Simulation summary

Calculations on Ca replacing Zr in monoclinic ZrO2 [P21/c] (charge -1, spin 1/2, about C1 symmetry, nucleus: Zr with 7 O at 2.05 to 2.26 Å, 4.77 Å from the atom with the most spin) with r2SCAN on HSE06 geometries (remark: this charge is never the stable one) yield a quadrupole coupling eQVzz/h of ⁹¹Zr of -26.0 MHz and a net spin on the atom (in its Voronoi cell) of 0.001 electrons.
With DD-PBE0 on HSE06 geometries, we obtain for La replacing Hf adjacent to C replacing O in ordered Hf0.5Zr0.5O2 [Pc] (polar orthorhombic phase, Hf and Zr in alternate (001) planes, charge 0, spin 1/2, on the O site with 2 Hf and 2 Zr at a mean 2.19 Å, about C1 symmetry, nucleus: Zr with 6 O at 2.05 to 2.18 Å and 1 C at 2.59 Å, 2.59 Å from the atom with the most spin) (remark: this charge is never the stable one) a quadrupole coupling eQVzz/h of ⁹¹Zr of -26.7 MHz and a net spin on the atom (in its Voronoi cell) of 0.076 electrons.